Simulation summary

We ran HSE on SSeTi (space group Pnma) and found that its calculated energy band gap is 0.63 eV.

We ran SOGGA on SnB2TiO6 (space group R-3) and found that its volume per atom is 11.0 Å^3/atom.

We ran BLYP on MgAuCuGa (space group F-43m) and found that its electronic density of states near the Fermi level (within about 0.2 eV) is 0.259 states/eV per atom and its mean Fermi velocity ⟨v$_{F}$⟩ is 10.84 10⁵ m/s.

When HfZrRh2Sb2 (space group R3m) is calculated with GGA-PBEsol, the elastic stiffness c13 is 106.2 GPa, the elastic stiffness c33 is 251.2 GPa, the elastic stiffness c44 is 67.42 GPa, the ν (Hill average) is 0.305, the isotropic aggregate V$_{P}$ is 5.017 km s⁻¹ and the v$_{t}$ (polycrystal) is 2.659 km s⁻¹.

When AlBr$_{4}$HgSnTl (space group Cm) is calculated with r²SCAN, the calculated energy band gap is 0.74 eV.

When Al2Ge2O7 (space group C2/m) is calculated with SevenNet-l3i5 (machine-learned potential), the G$_{Hill}$ is 64.62 GPa, the Young's modulus (Voigt–Reuss–Hill average) is 170.8 GPa, the ν (Hill average) is 0.322, the isotropic aggregate V$_{P}$ is 7.601 km s⁻¹, the v$_{t}$ (polycrystal) is 3.898 km s⁻¹ and the Debye temperature (elastic) is 583.7 K.

When Ga$_{2}$Mg$_{3}$Rh (space group Immm) (+2% uniaxial deformation along [100], cell otherwise fixed) is calculated with mTASK, the electronic density of states near the Fermi level (within about 0.2 eV) is 0.401 states/eV per atom.

When AgI$_{6}$K$_{2}$La (space group P-3m1) is calculated with vdW-DF3-opt1, the orientationally averaged effective hole mass (harmonic average) is 0.946 m0.

When AlInN$_{2}$ (space group P3m1) (+1.6% uniaxial deformation along [1-100], cell otherwise fixed) is calculated with LAK, the calculated energy band gap is 1.65 eV. Experiment gives Al0.5In0.5N (alloy, wurtzite, P63mc) an optical gap of 2.56 eV (film, sputtered on sapphire, degenerate n-type 10^20-10^21 cm-3, Burstein-Moss shifted).

When AlCuNi$_{2}$ (space group I4/mmm) (-0.5% biaxial strain parallel to (001)) is calculated with PBEsol+DMFT, the highest long-lived on-site d-electron moment in the paramagnetic (PM) phase is 0.032 μB, the largest instantaneous d-shell magnetic moment is 0.957 μB and the ratio of the quasiparticle effective mass to the band mass is 1.222.

We ran rSCAN on TiCuAl6 (space group Cmmm) and found that its calculated energy band gap is 0.00 eV.

When Pb$_{2}$Si (space group I-4m2) is calculated with GGA-PBEsol, the bulk modulus B is 39 GPa.

When ordered HfS0.5Se0.5Te (space group P3m1) is calculated with rMS-RPBEl, the electronic density of states near the Fermi level (within about 0.2 eV) is 0.155 states/eV per atom.

We ran HSE on LaPt2PdSi2 (space group P-3m1) and found that its electronic density of states near the Fermi level (within about 0.2 eV) is 0.356 states/eV per atom.

When YZrTaO6 (space group P42nm) is calculated with SevenNet-l3i5 (machine-learned potential), the elastic stiffness c44 is 68.24 GPa, the ν (Hill average) is 0.317, the isotropic aggregate V$_{P}$ is 6.814 km s⁻¹, the v$_{t}$ (polycrystal) is 3.530 km s⁻¹ and the Debye temperature (elastic) is 494.8 K.

When ZnSnSb2 (space group I-42d) (+3.6% biaxial strain in the (001) plane) is calculated with r²SCAN, the lowest zone-center optical phonon frequency (negative if imaginary) is 51.27 1/cm.